DFT results

At the r2SCAN meta-GGA level, the (010) facet of Na$_{4}$GaAl$_{2}$Si$_{3}$O$_{12}$I in Cc shows a surface energy of 1.0 J/m².
According to r2SCAN meta-GGA, the (01-11) surface of Li2Ca2Cu15 in R-3m has a surface energy of 1.3 J/m².
At the r2SCAN meta-GGA level, the (100) facet of Co$_{3}$Sn$_{7}$ in Im$\bar{3}$m (NM calculation) shows a surface energy of 0.5 J/m².
According to r2SCAN+rVV10, the (02-21) surface of Ca3Bi2 in P-3m1 has a surface energy of 0.7 J/m².
At the r2SCAN meta-GGA level, the (102) facet of LaCuAl$_{6}$ in P4/mmm shows a surface energy of 1.0 J/m².
At the r2SCAN meta-GGA level, the (100) facet of ScHf in Pmma shows a surface energy of 1.7 J/m².
At the r2SCAN meta-GGA level, the (111) facet of Heusler Rh$_{2}$MnSn shows a surface energy of 1.8 J/m².
At the r2SCAN+rVV10 level, the (001) surface of BaZr(AsO4)2 in C2/m shows a surface energy of 0.8 J/m².